compound; case; method; remark; impurity segregation energy with respect to the substitutional position in bulk Cu (negative = attractive) [eV]
Co at the Σ9 (114)[1-10] symmetric tilt grain boundary in fcc Cu; substituting on the most open Cu site, one solute atom per 1.08 nm²; r2SCAN; this method missed its lab check; -0.01